Calculated properties

According to r2SCAN, P on O's site in monoclinic HfO2 (P21/c) (on the O site with 3 Hf neighbours at a mean 2.08 Å, net spin 1 μB at charge 0 and 0 μB at charge -1) (remark: one charge is never the lowest (negative U); such values missed their lab check) has a free-to-bound emission linewidth at 0 K (electron capture in charge state 0) of 0.50 eV.